Simulation summary

With MACE-MPA-0+D3(BJ) (machine-learned potential), we obtain for Li6Nb2O7 [P-1] a heat of formation of -2.40 eV/atom.
Calculations on SnSiGeSe6 [C2, no. 5] with PET-MAD-S 1.6+D3(BJ) (machine-learned potential) yield a heat of formation of -0.37 eV/atom.
Calculations on ordered Hf3Te0.75S0.25 [P1, no. 1] with SevenNet-l3i5 (machine-learned potential) yield a heat of formation of -0.49 eV/atom.
Calculations on In2Hf2O7 [C2/m, no. 12] with r2SCAN yield a heat of formation of -2.81 eV/atom.
With r²SCAN+rVV10, we obtain for MnFe2PtNi4 [Amm2, no. 38] a heat of formation of -0.19 eV/atom.
Calculations on NbPdTe2 [P21/c, no. 14] with rev-vdW-DF2 (remark: doubtful: it includes the strain energy of another functional's geometry) yield a heat of formation of -0.34 eV/atom.
With r2SCAN, we obtain for Ni2Pt2Al5Si3 [Fmm2, no. 42] a heat of formation of -0.68 eV/atom.
With HSE06, we obtain for Ti3Ir2NiSi3 [P-62m, no. 189] a heat of formation of -0.87 eV/atom.
Calculations on Fe9AlGa2 [Immm] with LDA (remark: doubtful: it includes the strain energy of another functional's geometry) yield a heat of formation of -0.16 eV/atom.
With PBEsol, we obtain for CaZnSn [Pnma] a heat of formation of -0.54 eV/atom.
With rVV10, we obtain for VSn2Se6 [R-3, no. 148] (remark: not the ground state; doubtful) a heat of formation of -0.38 eV/atom.
With r2SCAN, we obtain for CdZn2STeSe [I212121] a heat of formation of -0.57 eV/atom.
Calculations on Sc3Pd2Ga4 [P-6, no. 174] with r2SCAN yield a heat of formation of -0.84 eV/atom.
Calculations on Rb2SrZn2SeS3 [Cm, no. 8] with MACE-MPA-0 (machine-learned potential) yield a heat of formation of -1.23 eV/atom.
With r2SCAN, we obtain for Au2CuSn3 [C2/m, no. 12] a heat of formation of -0.09 eV/atom.
Calculations on a sheet of WReSe2S2 with LDA (remark: doubtful: it includes the strain energy of another functional's geometry) yield a heat of formation of -0.50 eV/atom.